With LDA, we obtain for MoNbSe4 (space group P-6m2) ((0001) biaxial strain, ε = +1.6%) a density of electronic states g(E) within roughly 0.2 eV on either side of the Fermi level of 0.484 states/eV per atom. With PW91, we obtain for ordered Ta0.5Nb0.5Ru3 (space group P4/mmm) (under uniaxial strain of +0.75% in the [100] direction) a density of electronic states g(E) within roughly 0.2 eV on either side of the Fermi level of 1.166 states/eV per atom. With GGA-PBEsol, we obtain for LaVO3 (space group Imma) a density of electronic states g(E) within roughly 0.2 eV on either side of the Fermi level of 0.555 states/eV per atom, a spin polarization P close to the Fermi level of 95.32 % and a max. atomic spin moment m_s of 1.670 μB. In the lab, LaVO3 (distorted perovskite) shows an ordered moment of 1.3 μB (for V, 4.2 K, neutron diffraction). Calculations on tetrataenite (NiFe) ((100) biaxial strain, ε = +1.5%) with GGA-PBE yield a density of electronic states g(E) within roughly 0.2 eV on either side of the Fermi level of 0.636 states/eV per atom, a Fermi-surface average of v_F of 4.643 10⁵ m/s, a spin polarization P close to the Fermi level of -32.85 % and a max. atomic spin moment m_s of 2.571 μB. In experiments on unstrained Fe0.5Ni0.5 (alloy, Fm-3m), the ordered moment is 2.6 μB (for Fe, neutron diffraction and magnetometry). Calculations on ZrCu (space group Pm-3m) with GGA-PBEsol yield a density of electronic states g(E) within roughly 0.2 eV on either side of the Fermi level of 1.404 states/eV per atom and a Fermi-surface average of v_F of 2.922 10⁵ m/s. With MS2, we obtain for CoNiCu2 (space group P4mm) a density of electronic states g(E) within roughly 0.2 eV on either side of the Fermi level of 0.574 states/eV per atom, a Fermi-surface average of v_F of 4.127 10⁵ m/s, a spin polarization P close to the Fermi level of -45.31 % and a max. atomic spin moment m_s of 1.749 μB. With GGA-PBEsol, we obtain for MoZrN2 (space group Pnnm) (lattice parameters set to MoRuN2 values) a density of electronic states g(E) within roughly 0.2 eV on either side of the Fermi level of 0.378 states/eV per atom. Calculations on Ti2W3Cu (space group C2) with GGA-PBEsol yield a density of electronic states g(E) within roughly 0.2 eV on either side of the Fermi level of 1.048 states/eV per atom. With MS2, we obtain for AuIn4 (space group C2/m) ((100) plane strained biaxially by +2%, remaining dimensions unchanged) a density of electronic states g(E) within roughly 0.2 eV on either side of the Fermi level of 0.408 states/eV per atom. With LDA (VWN), we obtain for hexagonal Sb2Te (space group P-3m1) (remark: doubtful) a density of electronic states g(E) within roughly 0.2 eV on either side of the Fermi level of 0.082 states/eV per atom. With GGA-PBEsol, we obtain for WHfO4 (space group Cmmm) (lattice parameters set to WTiO4 values) a density of electronic states g(E) within roughly 0.2 eV on either side of the Fermi level of 0.541 states/eV per atom. With rSCAN, we obtain for B2 YAu (space group Pm-3m) a density of electronic states g(E) within roughly 0.2 eV on either side of the Fermi level of 0.531 states/eV per atom and a Fermi-surface average of v_F of 6.816 10⁵ m/s. With GGA-PBEsol, we obtain for CaAuGe (space group P-62m) (remark: doubtful) a density of electronic states g(E) within roughly 0.2 eV on either side of the Fermi level of 0.478 states/eV per atom. With GGA-PBE, we obtain for ordered W0.4Mo0.6 (space group Fmmm) a density of electronic states g(E) within roughly 0.2 eV on either side of the Fermi level of 0.550 states/eV per atom. With GGA-PBE, we obtain for Rb2CdSnIBr5 (space group Pmmm) a density of electronic states g(E) within roughly 0.2 eV on either side of the Fermi level of 0.033 states/eV per atom. With r²SCAN, we obtain for WVC2 (space group Pmm2) ((100) plane strained biaxially by -2.25%, remaining dimensions unchanged) a density of electronic states g(E) within roughly 0.2 eV on either side of the Fermi level of 0.669 states/eV per atom, a Fermi-surface average of v_F of 3.271 10⁵ m/s, a ΔE vs. the undeformed cell of 26.14 meV atom⁻¹ and a mean in-plane stress σ_∥ (positive = tensile) of -19.73 GPa.